DFT results

r2SCAN with HSE06 band edges run on BaSi₆N₈ (Imm2), N-site vacancy (V_{N}), 4c position, (x, y, z) = (0.22, 0, 0.54), growth chemical potentials minimizing the defect's E_form finished: defect formation energy at mid-gap = 1.35 eV
r2SCAN+rVV10 with HSE06 band edges run on LaSe2 (P21/c), Cl on Se's site, site 4e at 0.13 0.74 0.13, in the growth that favours it most (remark: further charges may be stable) finished: defect formation energy at mid-gap = 0.74 eV
r2SCAN run on BaBiO(BO3) (Pnma), (001) surface, ending in Ba over 2 O finished: mean of the two principal surface stresses (tension positive) = 0.2 N/m
r2SCAN+rVV10 run on CsHgGeSe₃ (C2/m), neutral Se-site vacancy (V_{Se}), Se-rich chemical potentials, position 4i, (x, y, z) = (0.34, 0, 0.14) finished: formation energy = 1.23 eV
r2SCAN+U run on NaMnGe2O6 (C2/c), (110) surface, ending in O over MnO, from the bulk band edges finished: ionization potential = 6.13 eV
r2SCAN run on VIr3 (Pm-3m), neutral V vacancy, V-rich finished: energy of formation with atoms fixed at their unrelaxed positions = 3.59 eV, net magnetic moment change Δμ = 0.0 μ_B
r2SCAN run on PrCo₂In (Pmma), (001) slab, terminated by In over Pr (remark: 4f moments left out) finished: site-projected magnetic moment of the outermost Co atoms = 1.82 μ_B
r2SCAN+rVV10 with HSE06 band edges run on CsAs₂Se₃ (Pnma), N on the Se site (N_{Se}), position 8d, fractional coordinates 0.12, 0.51, 0.34, growth limit with the lowest E_form for this defect finished: formation energy (charge -1, Fermi level at VBM) = 3.33 eV
r2SCAN run on Sc₂FeGe₂ (C2/m), (201̄) slab, terminated by Sc over Ge finished: site-projected magnetic moment of the outermost Fe atoms = 2.42 μ_B
r2SCAN with HSE06 band edges run on AgZn3GaS5 (P1), Ni on Zn's site, site 1a at 0.01 0.79 0.41, in the growth that favours it most (remark: further charges may be stable) finished: defect formation energy at mid-gap = 0.37 eV
HSE06 run on bulk 2H-molybdenum disulfide, V_{S}-mediated O_{S} diffusion, neutral (remark: At the highest saddle the closed shell isn't the lowest electronic state; If the spin changes on the way, to 2 unpaired electrons, the barrier in r2SCAN could be as low as 2.74 eV; If the spin changes on the way, to 2 unpaired electrons, the barrier in HSE06 could be as low as 2.54 eV) finished: migration barrier in the (0 0 1) plane = 2.97 eV, maximum E_saddle among steps that move the dopant = 2.97 eV
HSE06 run on 4H-silicon carbide, complex of P on the Si site and S on the C site (P_{Si}–S_{C}) finished: net spin moment at charge +3 = 0 μ_B, net spin moment at charge +2 = 1 μ_B, net spin moment at charge +1 = 0 μ_B
r2SCAN run on MoAl₅ (R3̄c), (101̄1) slab, terminated by Al over Al and Mo finished: vacuum work function = 4.34 eV
HSE06 run on Nb3TeBr3Cl4 (P3m1) finished: calculated 1L band gap = 1.70 eV
HSE06 run on CaSc₂TiO₆ (R3), Tm on the Ca site (Tm_{Ca}) (remark: further charges may be stable; 4f levels left out) finished: (+/0) level relative to the valence band maximum = 4.17 eV, donor ionization energy (+/0) = 1.04 eV
r2SCAN+rVV10 with HSE06 band edges run on stibnite antimony trisulfide, Cr on the Sb site (Cr_{Sb}), 4c position, (x, y, z) = (0.35, 0.25, 0.96), growth chemical potentials minimizing the defect's E_form finished: formation energy (charge +3, Fermi level at VBM) = 0.87 eV, formation energy (charge +2, Fermi level at VBM) = 1.00 eV, formation energy (charge +1, Fermi level at VBM) = 0.91 eV, formation energy (charge 0, Fermi level at VBM) = 0.86 eV, formation energy (charge -1, Fermi level at VBM) = 2.23 eV